First-principles data

With HSE06, we obtain for ClCsF6 (R-3m) a formation energy of -1.10 eV/atom.